Simulation summary

Calculations on a sheet of Ge2PBr (Pmn21) (2 layers) with HSE06@PBE yield an ionization potential (IP) of 5.72 eV.
With PBE, we obtain for the (100) surface of HfO2 (P42/nmc) (5.3 Å film) an ionization potential (IP) of 4.53 eV.
With PBEsol, we obtain for Zn5S3SeTe(010) surface (Imm2) (5.9 Å thick layer) an ionization potential (IP) of 5.11 eV.
With PBE+D3(BJ), we obtain for a two-dimensional structure of BiSbSe2I2 (P2_1/m) (1L) an ionization potential (IP) of 5.84 eV.